Calculated properties

- amorphous Al2O3 on amorphous InGaZn4O7, O atom (bonded to 1 H at 0.98 Å and 3 Zn at 2.00 to 2.09 Å; bonded to the added H; 5.3 Å into the amorphous InGaZn4O7 from the interface) at Sn on Zn's site with added H (charge +3; 3.3 Å into the amorphous InGaZn4O7 from the interface) in a stack: DFT-HSE06 (remark: one small model of the interface) ground-state intrinsic atomic orbital (IAO) charge on the oxygen atom -1.12 e